Computed values

Q: What does r²SCAN+D3(BJ) give for VGe2Sb (P3m1) (at 2 GPa)?
A: The ΔV/V0 is -3.543 %.

Q: What does PBEsol give for orthorhombic silicon(IV) oxide (No. 63)?
A: The E_f is -2.86 eV per atom.
As measured, SiO2 (phase not stated) has a formation enthalpy of -911 kJ/mol (298 K, crystalline).

Task: estimate the PBE result for SrCaIrO4 (I4mm).
Answer: E_f -1.92 eV per atom

Q: What does r²SCAN give for CoFe (P2/c) (remark: doubtful: it includes the strain energy of another functional's geometry)?
A: The E_f is -0.10 eV per atom.